Computed values

We ran ωB97X-D3(BJ) on the vapor-phase ligand metathesis of MoCl4 with Al(C2H5)3 giving Mo(C2H5)Cl3 and Al(C2H5)2Cl and found that its new Mo–C bond length in the first product is 2.06 Å, its Mayer's bond order for the new molybdenum-carbon bond in the first-listed product is 1.10, its first product's Hirshfeld charge on molybdenum is 0.61 e, its r(Al–Cl) for the bond formed in the second product is 2.11 Å, its Mayer bond order of the new Al-Cl bond in the second product is 1.14 and its q(Al) (Hirshfeld, second product) is 0.56 e. When the gas-phase reaction of CpMo(CO)2(allyl) with AlH(CH3)2 to give CpMo(CO)2H and Al(CH2CHCH2)(CH3)2 is calculated with ωB97X-D3(BJ), the Mo–C interatomic distance for the bond that reacts in the first reactant is 2.20 Å, the Mo–C Mayer bond order in the first reactant (reacting bond) is 1.98, the Hirshfeld charge of Mo in the first reactant is 0.38 e, the d(Al–H) of the reacting bond in the second reactant is 1.59 Å, the Mayer bond order of the reacting Al-H bond in the second reactant is 0.94 and the q_Hirshfeld(Al) in reactant 2 is 0.55 e.